Simulation summary

Crystal	Symmetry	Case	Theory	Remark	Result
ilmenite-type ZnGeO3	R-3	at 3 GPa	HSE06@PBE	-	computed E_gap 4.42 eV
rhombohedral Al₂InGaO₆	R3	-	PBE	-	volume 10.0 A^3/atom
rhombohedral MgZnO₂	R-3m	uniaxial strain ∥ [1-100]: -0.8%	rev-vdW-DF2	-	volume 9.8 A^3/atom
tetragonal Ru₄RhCoAl₆	P4mm	+2.25% biaxial (001) strain at constant perpendicular cell length	PBEsol	-	mean NN distance 2.592 Å; shortest center-to-vertex distance in the Rh coordination polyhedron 2.610 Å; longest Rh bond length in the first coordination shell 2.619 Å
Na2LiAlH6	Fm-3m	+1% uniaxial strain along [110]	PBE	doubtful	directional harmonic mean hole mass ⟨1/m_h*⟩⁻¹ 0.636 m_e
monoclinic Bi₃SbTe₆	Pm	uniaxial strain ∥ [100]: +2.4%	HSE06	-	computed E_g^dir 0.598 eV
In3Ga2Sb5	R3m	+1.5% biaxial strain in the (0001) plane	PBE	-	computed E_gap 0.00 eV
rocksalt HfC	Fm-3m	at 3 GPa	PET-OMAD-S (machine-learned potential)	-	volume 12.1 A^3/atom